At the DFT (r2SCAN) level, Mg1 Sn1 Te2 (R-3m) (P = 1.5 GPa) shows a ΔV/V of -2.972 %.

According to DFT (PBEsol), Hf3 O12 Sn1 Zn4 (P-1) has a θD from elastic constants of 478.9 K.

According to DFT (r2SCAN), ordered CaInI1.5Cl1.5 (Cm) has a volume per atom of 34.7 Å^3/atom.

At the hybrid DFT (HSE06) level, Mn2CoZn (P4mm) (at 10 GPa) (remark: doubtful) shows a lowest ω_opt(Γ) (< 0 if imaginary) of 168.8 cm^-1.

At the PET-OMAD-S (machine-learned potential) level, Br1 Cl2 H1 Rb4 (P2/m) (ε = +1% along [100], all other strain components zero) (remark: without LO-TO splitting) shows an ω_max(Γ) of 451 cm^-1.

According to optB88-vdW, ZrGaAl2 (I4/mmm) has a volume per atom of 17.9 Å^3/atom.

According to r2SCAN+D3(BJ)-ATM, ordered Mg0.4Zn0.6O (I4/mmm) has a volume per atom of 9.5 Å^3/atom.

According to hybrid DFT (HSE06), O6 Sn1 Sr2 Zr1 (Pm) (remark: without LO-TO splitting) has an ω_max(Γ) of 766 cm^-1.